First-principles data

Crystal, Symmetry, Theory, Surface energy γ of the lowest-energy face in its most stable termination [J/m²], Work function of the most stable termination of the lowest-energy surface [eV]
NbTa2C2, R-3m, DFT (r2SCAN), 2.16, 4.05
HgSrSb, C2/m, r2SCAN+rVV10, 0.54, 3.21
IrTcHf2, Fm-3m, DFT (r2SCAN), 2.23, 4.45
Pt2Sc5, Ibam, DFT (r2SCAN), 1.23, 2.86